Calculations on the (0 1 0) Ba3Zn6Si4TeO20 surface in C2/m (Zn-terminated, with 2 O beneath, from the bulk band edges) with HSE06 yield an EA of 1.58 eV.
With HSE06, we obtain for the (1 2 0) surface of AgTeO2(NO3) in Pbcn (terminated by a half-occupied layer of Ag2O4, with O, O, Te, O, N, N, O, Te, O, O, Ag2O4 and O beneath, from the bulk band edges) an EA of 3.36 eV.
With HSE06, we obtain for the (1 0 0) surface of shimazakiite-4O (Ca2B2O5) (terminated by CaO (out of Ca2BO4), with CaBO3 (out of Ca2BO4) and B beneath, from the bulk band edges) an EA of -0.27 eV.
With HSE06, we obtain for the (1 0 0) zircon-type LuAsO4 surface (O-terminated, with LuAsO2 beneath, from the bulk band edges) an EA of 3.23 eV.